harmonic transition-state theory on r2SCAN+rVV10//rev-vdW-DF2 gives cyclo[CCH2CH2CHCH(O)CH2CH2CH]* → cyclo[CCCH2CH2CH(O)CHCH2CH2]* + H* on Ir(211) (remark: the same calculation in rev-vdW-DF2 missed its lab check on barriers) a log10 of the forward rate coefficient in s⁻¹ at 200 °C of 11.4, a log10 of the forward rate coefficient in s⁻¹ at 300 °C of 11.7, a log10 of the forward rate coefficient in s⁻¹ at 400 °C of 11.9 and a log10 of the reverse rate constant in s⁻¹ at 300 °C, per site at unit coverages of 4.1. harmonic transition-state theory on RPBE//rev-vdW-DF2 gives CH3C(CH2)N* + O* -> CH3C(CH)N* + OH* on Mo (321) a log10 of the forward rate constant in s⁻¹ at 200 °C, per site at unit coverages of 4.2, a log10 of the forward rate constant in s⁻¹ at 300 °C, per site at unit coverages of 6.0, a log10 of the forward rate constant in s⁻¹ at 400 °C, per site at unit coverages of 7.2 and a log10 of the reverse rate constant in s⁻¹ at 300 °C, per site at unit coverages of 5.0. harmonic transition-state theory on RPBE//rev-vdW-DF2 gives the reaction Ru(dmbd)(CO)3* → Ru(CH3C(CH)C(CH2)CH3)(CO)3* + H* on Ru(0001) precovered with 10.1 H per nm² (1.59 nm² cell, dmbd: 2,3-dimethylbutadiene) (remark: the search may have missed a lower arrangement of the layer; may be too fast, as any rise to the separated fragments isn't counted) a log10 of the forward rate coefficient in s⁻¹ at 200 °C of 7.8, a log10 of the forward rate coefficient in s⁻¹ at 300 °C of 8.8, a log10 of the forward rate coefficient in s⁻¹ at 400 °C of 9.5 and a log10 of the reactive sticking coefficient at 300 °C, neglecting site blocking by the layer of -9.1. harmonic transition-state theory on rev-vdW-DF2 predicts that the elementary step CH2C* → CH2* + C* on NiAl(110) with mixed Al/Ni termination (remark: this method missed its lab check on barriers) has a log10 of the forward rate coefficient in s⁻¹ at 200 °C of -4.4, a log10 of the forward rate coefficient in s⁻¹ at 300 °C of -1.4, a log10 of the forward rate coefficient in s⁻¹ at 400 °C of 0.7 and a log10 of the reverse rate constant in s⁻¹ at 300 °C, per site at unit coverages of 5.3. harmonic transition-state theory on rev-vdW-DF2 predicts that the Al(CH3)2* fragmentation step giving Al(CH3)* + CH3* on an Rh(211) slab (remark: this method missed its lab check on barriers) has a log10 of the forward rate coefficient in s⁻¹ at 200 °C of 12.5, a log10 of the forward rate coefficient in s⁻¹ at 300 °C of 12.6, a log10 of the forward rate coefficient in s⁻¹ at 400 °C of 12.6 and a log10 of the reverse rate constant in s⁻¹ at 300 °C, per site at unit coverages of 5.7.